With r²SCAN, we obtain for CsKNpO$_{4}$ [I4mm] a minimum Np–O interatomic distance of 1.90 Å, a minimum K–O interatomic distance of 2.87 Å and a minimum Cs–O interatomic distance of 2.99 Å.